α-cristobalite SiO2(101) with 4.9 single silanols per nm², reaction O-Hf(NEtMe)3* + AcOH → O-Hf(NEtMe)2(OAc)* + HNEtMe (co-reactant's ligand exchange; following O-H* + Hf(NEtMe)4 → O-Hf(NEtMe)3* + HNEtMe; the grafted Hf is bonded to one O and one OH of the surface), 1.63 nm² cell
functional: r²SCAN+rVV10
zero-point correction to the adsorption energy before reaction: 0.04 eV

hydroxylated β-Ga<sub>2</sub>O<sub>3</sub>(010) surface (5.8 terminal OH nm⁻², 5.8 bridging OH nm⁻²), reaction O-GaMe2* + OH → O-GaMe(OH)* + Me (ligand's substitution by a radical; following O-H* + GaMe3 → O-GaMe2* + CH4; the grafted Ga is bonded to one O and one OH of the surface), surface supercell of 1.37 nm²
functional: r²SCAN+rVV10
remark: an electron probably moves on adsorption; the surface has already gained unpaired spins
zero-point correction to the adsorption energy before reaction: 0.08 eV

clean Si(001)-2x1, rebonded SB-stepped, reaction C2H2(g) → C2H2* (addition to dangling bonds; one C atom bonds to each site) at two neighbouring rebonded atoms at a step's foot (bare Si and bare Si), surface supercell of 4.73 nm²
functional: r²SCAN+rVV10
remark: a structure isn't fully relaxed; the steps were kept buckled, though a level form with spins is lower in some methods; the surface has already gained unpaired spins
zero-point correction to the adsorption energy before reaction: 0.14 eV

GaF<sub>3</sub>(01-12) slab with one more GaF<sub>3</sub> unit, ligand transfer F* + Si(CH3)4 → CH3* + SiF(CH3)3, which hands CH3 to the added Ga atom (originally bonded to 6 F), cell area 2.01 nm²
functional: r²SCAN+rVV10
zero-point correction to the adsorption energy before reaction: 0.03 eV

β-Si3N4(0001) with 6.0 NH2 and 6.0 NH per nm², etch step (*N)2(*NH)SiCl + H2O(g) → (*N)2(*NH)Si(OH) + HCl(g) (H2O replacing Cl), 1.50 nm² cell
functional: r²SCAN+rVV10
zero-point correction to the adsorption energy before reaction: 0.07 eV
zero-point correction to the reaction energy (from the separated reactants to the separated products): -0.05 eV

bare monoclinic HfO2(-111), reaction Sn(NMe2)4 → Sn(NMe2)3* + NMe2* (dissociative adsorption), 1.31 nm² cell
functional: r²SCAN+rVV10
zero-point correction to the adsorption energy before reaction: 0.00 eV
zero-point correction to the reaction energy (from the separated reactants to the product): -0.01 eV

Si<sub>0.5</sub>Ge<sub>0.5</sub>(100)-(2×1), with one Cl on each dimer atom, etch step H(g) → H (on its neighbour Si), with the surface's Si-Si parted (the first reaction of H• near the Si-Si back bond of (*Ge)(*GeCl)(*Si)SiCl), cell area 1.22 nm²
functional: r²SCAN+rVV10
remark: one random arrangement of the alloy
zero-point correction to the adsorption energy before reaction: 0.03 eV
zero-point correction to the reaction energy (from the separated reactants to the product): 0.19 eV